CaCoO2 (space group Cmmm) / HISS / magnetization M: 0.75 μB per atom
Ni4Al (space group Imma), (100) surface, 7.6 Å film / DFT (PBEsol) / magnetization M: 0.13 μB per atom
(001)-oriented BiMnCuSe3 surface (space group P21/m), 16.5 Å film / HISS (remark: not the ground state) / magnetization M: 0.83 μB per atom
(100)-oriented FeYF6 surface (space group C2/m), 10.5 Å film / DFT (PBEsol) / magnetization M: 0.62 μB per atom
(311)-oriented L12 FeNi3 surface, 6.3 Å film / optPBE-vdW / magnetization M: 1.20 μB per atom
Mn5B2Ge (space group I4/mcm) / r2SCAN meta-GGA / magnetization M: 1.34 μB per atom
(001)-oriented SnGaMn surface (space group I4/mmm), 12.2 Å film / DFT (PBEsol) / magnetization M: 0.75 μB per atom
MnAuCuAl (space group F-43m) / SOGGA / magnetization M: 0.91 μB per atom
CuPd2CoFe4 (space group P4/mmm) / DFT (PBEsol) / magnetization M: 1.62 μB per atom
zircon-type DyAsO4 / TASK / magnetization M: 0.83 μB per atom
(110)-oriented Ni5CoRh4 surface (space group C2/m), 10.5 Å film / HSEsol (remark: doubtful: the run may have ended in a false, metastable or unconverged electronic or spin state) / magnetization M: 1.18 μB per atom
(010)-oriented BiMnCa2O6 surface (space group C2/m), 11.1 Å film / DFT-LDA (remark: not the ground state) / magnetization M: 0.26 μB per atom
ZnCoMn2, slab cut parallel to the (110) plane, about 8 Å thick / HSE12s / magnetization M: 2.52 μB per atom
Co5Ir4 (space group I4/mmm) / HSE06 hybrid DFT / magnetization M: 1.26 μB per atom
TaFe (space group Pm-3m), (110) surface, 6.4 Å film / r2SCAN meta-GGA / magnetization M: 0.33 μB per atom
La2RuCo3 (space group P63/mmc), (10-10) surface, 8.9 Å film / DFT (PBEsol) / magnetization M: 0.43 μB per atom
(10-11)-oriented Cr6ZrGe6 surface (space group P6/mmm), 7.6 Å film / r2SCAN meta-GGA (remark: doubtful) / magnetization M: 0.57 μB per atom
(10-11)-oriented Al4Pt2Ti surface (space group R-3m), 10.9 Å film / MVS / magnetization M: 0.13 μB per atom
Ni4Rh5 (space group I4/mmm) / DFT (PBEsol) / magnetization M: 0.37 μB per atom
Mn4Be3Si3O12S (space group P-43n) / HISS (remark: not the ground state) / magnetization M: 0.87 μB per atom
(100)-oriented CuUSb2 surface (space group P4/nmm), 4.3 Å film / r2SCAN meta-GGA / magnetization M: 0.57 μB per atom
MnCuCs2I2Cl4 (space group Fmmm) / HSE06 hybrid DFT / magnetization M: 0.40 μB per atom
NbCrS5 (space group P21/m) / DFT (PBEsol) / magnetization M: 0.37 μB per atom
(110)-oriented Al3Fe4Si surface (space group P4/mmm), 4.0 Å film / r2SCAN meta-GGA / magnetization M: 1.18 μB per atom
Ru2Mn2ScLuSi4 (space group C222) / HSE06 hybrid DFT / magnetization M: 0.60 μB per atom
wolframite-type VFeO4 / r2SCAN meta-GGA (remark: not the ground state) / magnetization M: 0.83 μB per atom
NiFe5, slab cut parallel to the (010) plane, about 15 Å thick ({110} on the underlying cubic axes), with Ru for the outermost Fe / HSE06 hybrid DFT (remark: doubtful: the result may owe much to the strain of another method's geometry) / magnetization M: 2.14 μB per atom
VCrRbCl6 (space group P312) / HSE12s / magnetization M: 0.67 μB per atom
Fe2WV, slab cut parallel to the (110) plane, about 8 Å thick, with Mn for the outermost Fe / r2SCAN meta-GGA (remark: doubtful) / magnetization M: 0.80 μB per atom
OsRb2F6 (space group Fm-3m) / r2SCAN meta-GGA / magnetization M: 0.22 μB per atom
FePt2 (space group P63/mmc), (10-10) surface, 14.9 Å film / HSE06 hybrid DFT / magnetization M: 1.42 μB per atom
RhIr2Fe (space group Pmm2) / LDA+SOC (remark: not the ground state) / magnetization M: 0.46 μB per atom